First-principles data

- Ag3F8 (P-1): r²SCAN decomposition energy ΔEd (compound minus competing phases) 11 meV/atom
- Tl2Fe3O3(SO4)2 (P321): r²SCAN decomposition energy ΔEd (compound minus competing phases) 54 meV/atom, D(EF) 0.10 per eV per atom
- Te₁₈Cl₂ (C2, monoclinic): r2SCAN+D4 decomposition energy ΔEd (compound minus competing phases) 32 meV/atom
- NaCrCl₃ (Pnma, orthorhombic): r2SCAN+rVV10 decomposition energy ΔEd (compound minus competing phases) 14 meV/atom
- Ag₆Al₂Si₂O₉ (P1, triclinic): r²SCAN decomposition energy ΔEd (compound minus competing phases) 55 meV/atom
- MnNi₂Pd (P4/mmm, tetragonal): r²SCAN decomposition energy ΔEd (compound minus competing phases) 61 meV/atom, D(EF) 0.48 per eV per atom
- LaTeF (P4/nmm, tetragonal): r2SCAN+rVV10 decomposition energy ΔEd (compound minus competing phases) 44 meV/atom
- Be₁₁C₄N₂ (I4/mmm, tetragonal): r²SCAN decomposition energy ΔEd (compound minus competing phases) 43 meV/atom
- Mn₂Fe₈Co₇B₂ (Cmmm, orthorhombic): GGA-PBE decomposition energy ΔEd (compound minus competing phases) 22 meV/atom, D(EF) 0.67 per eV per atom
- Ba₃Fe₄CrO₁₂ (C2, monoclinic): r2SCAN+U decomposition energy ΔEd (compound minus competing phases) 9 meV/atom
- Cs₂Mn₇As₄Te₂ (Pmm2, orthorhombic): r2SCAN+rVV10 decomposition energy ΔEd (compound minus competing phases) 20 meV/atom
- Ta₃Co₂B₃Te (C2/m, monoclinic): r2SCAN+rVV10 decomposition energy ΔEd (compound minus competing phases) 119 meV/atom, atomization energy per atom 6.80 eV/atom, D(EF) 0.36 per eV per atom
- CsLuHf2O6 (Immm): r2SCAN+rVV10 decomposition energy ΔEd (compound minus competing phases) 41 meV/atom
- Li₂Sr₄Mg₆N₇ (P3m1, trigonal): r2SCAN+rVV10 decomposition energy ΔEd (compound minus competing phases) 48 meV/atom, D(EF) 0.07 per eV per atom
- Re₃S₂Br₅ (R3, rhombohedral): r2SCAN+rVV10 decomposition energy ΔEd (compound minus competing phases) 12 meV/atom
- indium(I) chloride (Fm-3m, cubic): r²SCAN decomposition energy ΔEd (compound minus competing phases) 75 meV/atom
- Be₂MnO₃ (Cmc2₁, orthorhombic): r2SCAN+U decomposition energy ΔEd (compound minus competing phases) 42 meV/atom
- K2AgBS3 (P-1): r2SCAN+rVV10 decomposition energy ΔEd (compound minus competing phases) 28 meV/atom
- lithium iodide (C2/c, monoclinic): GGA-PBE decomposition energy ΔEd (compound minus competing phases) 34 meV/atom
- Rb₂LiAlF₆ (Fm-3m, cubic): r²SCAN decomposition energy ΔEd (compound minus competing phases) 20 meV/atom
- Y₃MnNi₈ (R-3m, rhombohedral): r²SCAN decomposition energy ΔEd (compound minus competing phases) 44 meV/atom, D(EF) 0.84 per eV per atom
- Sr2FeP2 (Ibam): r²SCAN decomposition energy ΔEd (compound minus competing phases) 35 meV/atom
- Ta2Ni3Ir2Pt (P21/m): r²SCAN decomposition energy ΔEd (compound minus competing phases) 22 meV/atom, D(EF) 0.45 per eV per atom
- Rb₃(OH)₃·2H₂O (Pm, monoclinic): r2SCAN+rVV10 decomposition energy ΔEd (compound minus competing phases) 11 meV/atom